DFT results

decomposition of adsorbed SiOC(CH<sub>3</sub>)(CHC(CH<sub>3</sub>)(O)) to adsorbed acetylacetonate and adsorbed atomic silicon on the (100) surface of iridium, acac: acetylacetonate by harmonic transition-state theory on optB88-vdW//rev-vdW-DF2 (remark: the same calculation in rev-vdW-DF2 missed its lab check on barriers; the barrier may be too low, as DFT didn't follow the whole path) -> log10 of the forward rate constant in s⁻¹ (200 °C) 7.5, log10 of the forward rate constant in s⁻¹ (300 °C) 8.4, log10 of the forward rate constant in s⁻¹ (400 °C) 9.0, log10 of the backward rate constant in s⁻¹ (300 °C, per site at unit coverages) 6.5
reaction Ru(C6H6)(chd)* → Ru(C6H6)* + chd* on Ru(10-15) precovered with 11.8 H per nm², 1.69 nm² cell, chd: 1,3-cyclohexadiene by harmonic transition-state theory on r2SCAN+rVV10//rev-vdW-DF2 (remark: the same calculation in rev-vdW-DF2 missed its lab check on clean surfaces' barriers; an adsorbate's ring lies on the surface, and has nearly left its metal; DFT didn't follow the whole path; may be too fast, as any rise to the separated fragments isn't counted) -> log10 of the forward rate constant in s⁻¹ (200 °C) 8.0, log10 of the forward rate constant in s⁻¹ (300 °C) 9.0, log10 of the forward rate constant in s⁻¹ (400 °C) 9.7
the reaction Rh(Me-amd)(CO)2* → Rh(CO)2* + Me-amd* on Rh(111) precovered with 5.7 NH per nm², 1.57 nm² cell, Me-amd: N,N'-dimethylacetamidinate by harmonic transition-state theory on r2SCAN+rVV10//rev-vdW-DF2 (remark: the same calculation in rev-vdW-DF2 missed its lab check on clean surfaces' barriers; the barrier may be too high, as the path starts above the reactants' lowest state; the slab's lower magnetic state isn't used; may be too fast, as any rise to the separated fragments isn't counted) -> log10 of the forward rate constant in s⁻¹ (200 °C) 8.1, log10 of the forward rate constant in s⁻¹ (300 °C) 8.8, log10 of the forward rate constant in s⁻¹ (400 °C) 9.2, log10 of the reaction probability per collision from the gas (300 °C, if the layer doesn't block it) 0.0
adsorbed (CH3)2NNH2 splitting into adsorbed N(CH3)2 and NH2 on Mo(110) predosed with 2.3 (Cp) per nm², cell cross-section 1.75 nm^2 by harmonic transition-state theory on RPBE//rev-vdW-DF2 (remark: may be too fast, as any rise to the separated fragments isn't counted; the reactant is unbound in this method, so this means little) -> log10 of the forward rate constant in s⁻¹ (200 °C) 10.5, log10 of the forward rate constant in s⁻¹ (300 °C) 11.0, log10 of the forward rate constant in s⁻¹ (400 °C) 11.4